DFT results

- C(ads) on the (Co,Si)-terminated (110) face of CoSi₂, most favorable site, 1.2 C atoms nm⁻²: r2SCAN+rVV10 on rescaled rev-vdW-DF2 geometries (remark: the same calculation in rev-vdW-DF2 missed its lab check on pure metals) ΔE_ads(C) vs. CH₄(g) − 2 H₂(g) (< 0 exothermic) 2.41 eV
- AlCl₃ on hydroxylated α-Al₂O₃(11̄02) (4.1 terminal OH, 4.1 bridging OH per nm²), adsorbed as the whole molecule, 0.82 per square nanometre: r2SCAN+rVV10 (remark: not checked against measurements; partly dissociated, with a bond stretched by over 18%; a bond of the surface opens) binding energy relative to ½ Al₂Cl₆ (negative = more stable than ½ Al₂Cl₆) -2.75 eV
- B adsorbed on Al-terminated Al₃Ta(110), most favorable site, 1.4 B atoms nm⁻²: rev-vdW-DF2 (remark: this method missed its lab check on pure metals) energy of adsorption per boron atom from BH₃ gas with 3/2 H₂ gas given off (negative for an exothermic process) 0.58 eV
- atomic P on the Si-terminated tetragonal MoSi2(112) surface, most favorable site, 1.2 P atoms nm⁻²: BEEF-vdW on rescaled rev-vdW-DF2 geometries (remark: the same calculation in rev-vdW-DF2 missed its lab check on pure metals) energy of adsorption per phosphorus atom from PH₃ gas with 3/2 H₂ gas given off (negative for an exothermic process) -1.00 eV
- AlMe2Cl adsorbed on Si(100)-(2×1), with one H on each dimer atom, coverage 0.85 per nm², intact: r2SCAN+rVV10 (remark: not checked against measurements) energy of adsorption from one-half of an isolated [(CH3)2AlCl]2 molecule 0.13 eV
- AlCl3 adsorbed on hydroxylated tetragonal SrTiO3(001), SrO-ended, with 3.3 OH that bridge two Sr and 3.3 lattice OH per nm², coverage 0.83 per nm², intact: HSE06-D3//r2SCAN+rVV10 (remark: not checked against measurements; the real surface's reconstruction is left out; the surface is metastable, as it has a lower form) binding energy relative to ½ Al₂Cl₆ (negative = more stable than ½ Al₂Cl₆) -3.80 eV
- one He atom on free-standing monolayer 1H-WS2 with two S vacancies, one in each face and as close as they can be: HSE06-D3(BJ) on r2SCAN+rVV10 geometries (remark: r2SCAN+rVV10 missed its lab check on the few such cases measured) adsorption energy at the physisorption minimum (negative for binding) -0.029 eV
- AlCl₃ on the siloxane-terminated α-quartz SiO₂(0001) surface, adsorbed as the whole molecule, 0.70 per square nanometre: rev-vdW-DF2//r2SCAN+rVV10 (remark: not checked against measurements) binding energy relative to ½ Al₂Cl₆ (negative = more stable than ½ Al₂Cl₆) 0.04 eV
- H(ads) on the (Ni,Si)-terminated (111) face of NiSi, axes b < a < c, 1.3 H atoms/nm², most stable site: rev-vdW-DF2 (remark: this method missed its lab check on pure metals) ΔE_ads for ½ H₂(g) + * → H* (negative if exothermic) -0.63 eV
- AlCl3 adsorbed on GaN(0001), with three Cl for every four top Ga atoms, coverage 0.95 per nm², intact: ωB97M-V//r2SCAN+rVV10 (remark: not checked against measurements; the slab has an unscreened polarization field) binding energy relative to ½ Al₂Cl₆ (negative = more stable than ½ Al₂Cl₆) 0.09 eV
- AlCl₃ on the 2×1 reconstructed Ge(100) surface terminated by one Cl per dimer atom, adsorbed as the whole molecule, 0.78 per square nanometre: HSE06-D3//r2SCAN+rVV10 (remark: not checked against measurements) binding energy relative to ½ Al₂Cl₆ (negative = more stable than ½ Al₂Cl₆) -0.27 eV
- BH3 adsorbed on Ru(0001), with a quarter layer of O in hcp hollows (2×2), coverage 0.99 per nm², intact: rev-vdW-DF2 (remark: not checked against measurements; at best metastable, as a reacted form is lower in r2SCAN+rVV10) binding energy relative to ½ B₂H₆ (negative = more stable than ½ B₂H₆) -1.18 eV
- AlMe2Cl adsorbed on β-Si3N4(10-10) with 4.5 NH2 and 4.5 NH per nm², adsorbed as the whole molecule, 0.76 per square nanometre: ωB97M-V//r2SCAN+rVV10 (remark: not checked against measurements) energy of adsorption from one-half of an isolated [(CH3)2AlCl]2 molecule -1.30 eV
- AlMe3 adsorbed on the bare titanium (0001) surface, adsorbed as the whole molecule, 0.84 per square nanometre: vdW-DF2 (remark: the same calculation in r2SCAN+rVV10 missed its lab check; at best metastable, as a reacted form is lower in r2SCAN+rVV10) adsorption energy relative to ½ Al2Me6 -0.78 eV
- one H2 molecule on free-standing pristine monolayer h-BN: r2SCAN+rVV10 (remark: r2SCAN+rVV10 missed its lab check on the few such cases measured) adsorption energy at the physisorption minimum (negative for binding) -0.043 eV
- O adatom on Ta(110), most favorable site, 1.6 O atoms nm⁻²: RPBE on rescaled rev-vdW-DF2 geometries (remark: the same calculation in rev-vdW-DF2 missed its lab check on pure metals) O adsorption energy E_ads referenced to gas-phase H₂O minus H₂ (negative values are exothermic) -2.37 eV